Simulation summary

[optB88-vdW] Li3Ag (space group P6_3/mmc, #194): average DOS within approximately ±0.4 eV of the Fermi level = 0.342 states/eV per atom